Computed values

DFT (r2SCAN) gives the (100) face of PdSi [#62] (MnP-type structure, axes b < a < c, 16.7 Å slab, a corrugated cut whose sides interlock by 0.03 Å, with Pd outermost on both sides, reconstructed in a cell of 6.13 × 6.91 Å, for the Pd atom 0.85 Å below the outermost atom) a q_Bader of -0.45 e and a nearest Pd–Si separation of 2.438 Å.

DFT (r2SCAN) predicts that the (210) face of NaCl [#225] (16.3 Å slab, with a stepped cut in a cell of 5.60 × 12.52 Å, for the Cl atom 1.24 Å below the outermost atom) has a q_Bader of -0.88 e and a nearest Cl–Na separation of 2.684 Å.

DFT (r2SCAN) predicts that the (211) face of LiF [#225] (15.5 Å slab, with a stepped cut in a cell of 5.64 × 6.91 Å, for the Li atom 1.52 Å below the outermost atom) (remark: the clean faces are a reconstruction, which may need heat to form) has a q_Bader of 0.91 e and a nearest Li–F separation of 1.832 Å.

DFT (r2SCAN) gives the (311) face of Pt [#225] (15.4 Å slab, with a stepped cut in a cell of 2.79 × 9.24 Å, for the Pt atom 2.26 Å below the outermost atom) (remark: a lower, probably false magnetic state was set aside) a q_Bader of 0.07 e and a minimum Pt-Pt distance of 2.699 Å.

DFT (r2SCAN) predicts that the (0001) surface of AlN [P63mc] (wurtzite structure, 19.9 Å slab, with a stepped cut in a cell of 6.21 × 6.21 Å at 60°, on one of the slab's two faces, for the N atom 0.46 Å below the outermost atom) (remark: may depend on the slab's thickness) has a q_Bader of -2.41 e and a nearest N–Al separation of 1.799 Å.

DFT (r2SCAN) predicts that the (111) face of ZnCu [#221] (16.9 Å slab, with a stepped cut in a cell of 4.13 × 7.15 Å, for the Zn atom 0.63 Å below the outermost atom) (remark: may depend on the slab's thickness) has a q_Bader of 0.19 e and a nearest Zn–Cu separation of 2.513 Å.

DFT (r2SCAN) gives the (10-11) face of TaLiO3 [#161] (LiNbO3-type structure, 16.9 Å slab, with a stepped cut in a cell of 5.47 × 9.09 Å at 86°, on one of the slab's two faces, for the outermost O atom) (remark: may depend on the slab's thickness; the slab may have begun to change phase, so it may depend on the thickness) a Bader charge (lower of 2 distinct values) of -1.24 e, a Bader partial charge Q_B (max. of 2 distinct values) of -1.18 e, a d_min(O–Ta), lower of 2 distinct values of 1.789 Å and a minimum O–Ta separation (largest of its 2 different values) of 1.817 Å.

r2SCAN+rVV10 gives the (10-10) face of ZrS2 [#164] (1T polytype, 15.9 Å slab, with a stepped cut in a cell of 3.68 × 11.71 Å, for the S atom 2.47 Å below the outermost atom) a q_Bader of -1.10 e and a nearest S–Zr separation of 2.559 Å.

DFT (r2SCAN) gives the (0001) face of Al3Ir [#194] (Na3As-type structure, 15.5 Å slab, with a stepped cut in a cell of 8.53 × 8.53 Å at 60°, on one of the slab's two faces, for the Al atom 1.38 Å below the outermost atom) (remark: r2SCAN probably overstates the clean faces' magnetism; may depend on the slab's thickness) a q_Bader of 1.42 e and a minimum Al-Al distance of 2.503 Å.

DFT (r2SCAN) predicts that the (110) face of Al3Ta [#139] (D022 structure, 16.3 Å slab, with a stepped cut in a cell of 5.42 × 8.50 Å, for the Al atom 1.03 Å below the outermost atom) has a q_Bader of 0.32 e and a nearest Al–Ta separation of 2.728 Å.

DFT (r2SCAN) predicts that the (111) face of CdSe [#216] (21.2 Å slab, with a stepped cut in a cell of 8.67 × 8.67 Å at 60°, on one of the slab's two faces, for the Se atom 0.05 Å below the outermost atom) (remark: may depend on the slab's thickness) has a q_Bader of -0.82 e and a nearest Se–Cd separation of 2.688 Å.

DFT (r2SCAN) gives the (100) face of IrSi [#62] (MnP-type structure, axes b < a < c, 16.6 Å slab, with a stepped cut in a cell of 6.50 × 7.06 Å at 63°, on one of the slab's two faces, for the Ir atom 1.55 Å below the outermost atom) a q_Bader of -1.48 e and a nearest Ir–Si separation of 2.296 Å.